Q: What does DFT-r2SCAN give for tetragonal RhLaSiH [P4/nmm]?
A: The formation energy is -1.0 eV per atom.

Q: What does DFT-r2SCAN give for monoclinic double perovskite TaLuSr2O6?
A: The formation energy is -3.5 eV per atom.

Q: What does DFT-r2SCAN give for cubic NbTl3Te4 [I-43m]?
A: The formation energy is -0.4 eV per atom.

Q: What does r2SCAN+rVV10 give for rhombohedral BiAsTe2Se [R3m]?
A: The formation energy is -0.2 eV per atom.

Q: What does DFT-r2SCAN give for Li2BaSiTe4 [I-42m]?
A: The formation energy is -1.1 eV per atom.

Q: What does DFT-r2SCAN give for monoclinic AlLaPbS4 [P2_1]?
A: The formation energy is -1.5 eV per atom.

Task: estimate the DFT-PBEsol result for TlZrS2 [R-3m].
Answer: formation energy -1.2 eV per atom

Task: estimate the r2SCAN+rVV10 result for SrLa2ON2 [P3m1].
Answer: formation energy -2.1 eV per atom

Q: What does DFT-r2SCAN give for cubic AlPtMo [F-43m]?
A: The formation energy is -0.3 eV per atom.

Q: What does r2SCAN+rVV10 give for trigonal Ga2Y4Te3 [P-3m1]?
A: The formation energy is -1.3 eV per atom.

Q: What does r2SCAN+rVV10 give for rhombohedral HgCs2S [R3m]?
A: The formation energy is -0.8 eV per atom.

Q: What does DFT-r2SCAN give for orthorhombic Pd4SrB [Pnma]?
A: The formation energy is -0.6 eV per atom.